Zn2In2NbN5 [No. 1] | r2SCAN | energy of formation -0.39 eV per atom